Calculated properties

initially clean Si(100)-p(2×2) with buckled dimers after adsorption of 13.5 F atoms per nm², surface unit cell of 1.18 nm² by r2SCAN+rVV10 (remark: a rebuilt layer, which a real surface needn't reach; from a provisional projection) => ICOHP_avg,before of retained Si–Si back bonds for surface Si that ends up bonded to 2 added F -5.38 eV, mean ICOHP per intact Si–Si back bond in the modified surface, surface Si carrying 2 added F -5.90 eV